* zinc tin nitride (ZnSnN₂) [R3m, no. 160]: PET-OMat-S (machine-learned potential) heat of formation 0.08 eV/atom
* nickel tungstate (NiWO₄) [P2/c, no. 13], (0 0 1) face, 5.0 Å film: LAK magnetic moment per atom 0.33 Bohr magnetons per atom
* Cu₃SSe₂ [Cmcm, no. 63], P atom occupying a Se lattice site, 1 in 12: DFT-PBE substitution energy E_sub 0.32 eV
* rock-salt hafnium nitride [Fm3̄m, no. 225], (0 0 1) face, 13.5 Å film: BLYP work function φ 1.69 eV; vs measured: HfN (Fm-3m): work function 3.7 eV